DFT results

* TiW₂(100) surface in Fmmm, orthorhombic, 4.8 Å film: PBE vacuum work function 3.63 eV
* CuIn₂Te₄ in I4̄, tetragonal, Si-for-In substitution (site 1 of 2), 1 in 10: PBEsol (remark: doubtful) electronic density of states near the Fermi level (within about 0.4 eV) 0.386 states/eV per atom
* LiNbO3-type lithium metatantalate, Ru-for-Ta substitution, 1 in 8: PBEsol a-axis length 5.131 Å, unit-cell parameter c 13.72 Å, average nearest-neighbor distance at the 6-coordinate dopant site 1.951 Å, atomic volume change ΔΩ/Ω0 -0.897 %
* chalcopyrite GaP₀.₅As₀.₅(110) surface, 13.7 Å film: HSE06@PBE ionization energy 5.48 eV
* SrTaNb₂C₆ in Cm, monoclinic: PBEsol electronic density of states near the Fermi level (within about 0.4 eV) 0.367 states/eV per atom
* Rb₂Pb₂Cl₃IBr₂ in Pmm2, orthorhombic: PBEsol density ρ 4.148 g/cm3, average nearest-neighbor distance ⟨dNN⟩ 3.017 Å, a-axis length 5.561 Å, length of lattice vector b 6.083 Å, unit-cell parameter c 11.58 Å, average distance between Rb and its 10 nearest neighbours 3.985 Å
* ZrNbCN in R3m, rhombohedral: PBEsol a-axis length 3.186 Å, unit-cell parameter c 15.67 Å, density ρ 7.604 g/cm3, average nearest-neighbor distance ⟨dNN⟩ 2.233 Å, minimum atomic pair distance r_min 2.204 Å
* Ti₅Nb(010) surface in Cm, monoclinic, 8.5 Å film: optB88-vdW vacuum work function 3.60 eV
* GaSe in P-6m2, neutral Se vacancy (site 1 of 2), 32-atom cell, Ga-rich: PBE+D3 (remark: doubtful: it includes the strain energy of another functional's geometry) defect formation energy 1.69 eV
* Sb₂S₂BrI in Pmn2₁, orthorhombic: PET-OMat-S+D3(BJ) (machine-learned potential) lowest q = 0 optical phonon frequency ν_opt (minus sign if imaginary) 30.03 1/cm
* InBAlAs₃(100) surface in Imm2, orthorhombic, 3.8 Å film: r2SCAN surface energy 0.52 J/m^2
* marcasite-type osmium diphosphide(010) surface, 11.8 Å film: PBEsol E_vac − E_CBM 4.91 eV
* ordered Sn₀.₄Si₀.₆ in C2/m, monoclinic, Sb-for-Sn substitution (next to 1 Si and 3 Sn), 1 in 12: r2SCAN electronic density of states near the Fermi level (within about 0.4 eV) 0.162 states/eV per atom
* CoCuAl in P3m1, trigonal: MACE-MPA-0 (machine-learned potential) volume per atom 12.2 Å3/atom
* VNiSi(110) surface in F4̄3m, cubic, 3.8 Å film: PBE magnetic moment per atom 0.33 μB per atom
* GeSiO4 in C2221, (110) surface, 5.0 Å film: PBEsol E_vac − E_CBM 4.30 eV
* elemental magnesium (Mg) in R3̄m, rhombohedral, neutral single vacancy (site 2 of 2), 27-atom cell, from the pure elements: PBE defect formation energy 0.85 eV
* Hf₂ZrTiN₄Br₄ in Fmm2, orthorhombic: HSEsol computed band gap 2.45 eV
* ordered Ba₀.₅Sr₀.₅F₂ in R3̄m, rhombohedral, Y-for-Ba substitution, 1 in 4: PBE computed width of the largest electronic gap close to EF 5.971 eV, computed occupied-unoccupied gap 0.000 eV
* tungsten(IV) selenide (WSe₂), Nb-for-W substitution in a sheet, 25% Nb: PBEsol vacuum work function 5.37 eV
* Co2NiSi6 in I4/mmm: PBEsol electronic density of states near the Fermi level (within about 0.2 eV) 0.244 states/eV per atom
* Ba₂PdO₃ in Immm, orthorhombic, neutral O vacancy (next to 2 Pd), 30-atom cell: r2SCAN electronic density of states near the Fermi level (within about 0.4 eV) 0.209 states/eV per atom
* lithium orthotitanate (Li₄TiO₄) in Cmcm, orthorhombic, Sb-for-Ti substitution, 1 in 4: RPBE total spin magnetic moment of the cell 1 μ_B, largest single-site spin moment (m_max) 0.155 μ_B
* Fe2Pt3Ni3 in Pmm2: EAM (force field) incompressibility 189 GPa
* L21 VMn₂Al(110) surface, 6.1 Å film: r2SCAN (remark: doubtful) vacuum work function 4.44 eV
* ordered Sn₀.₅Ge₀.₅Se(112̄0) surface in R3m, rhombohedral, 8.2 Å film: optB88-vdW (remark: doubtful: it includes the strain energy of another functional's geometry) surface energy 0.39 J/m^2
* La₂Pd₂Cd(101) surface in P4/mbm, tetragonal, 3.5 Å film: PBEsol surface energy 1.15 J/m^2
* SrZrTe6 in Amm2: PBE+D3(BJ) a-axis length 4.278 Å, length of lattice vector b 4.292 Å, unit-cell parameter c 25.27 Å, density ρ 6.759 g/cm3, average nearest-neighbor distance ⟨dNN⟩ 3.061 Å, average interlayer distance d 12.64 Å
* NaCl-type indium(II) telluride, neutral In vacancy, 32-atom cell: PBEsol electronic density of states near the Fermi level (within about 0.4 eV) 0.404 states/eV per atom
* BaSrTiNbO6 in Pmmm: PBEsol electronic density of states near the Fermi level (within about 0.4 eV) 0.212 states/eV per atom, shear modulus (VRH average) 103.9 GPa, E_VRH 262.0 GPa, E_mix (ref. Sr₂TiNbO₆ and Ba₂TiNbO₆, both P4/mmm) 1.892 meV/atom, ν (Hill average) 0.261, vL (polycrystal) 7.298 km s⁻¹
* PtCuSn₂(112̄0) surface in P3̄m1, trigonal, 6.2 Å film: PBE electronic density of states near the Fermi level (within about 0.2 eV) 0.438 states/eV per atom
* ferroelectric lithium metaniobate(112̄0) surface in R3c, rhombohedral, 7.7 Å film: HSE06@PBE ionization energy 8.33 eV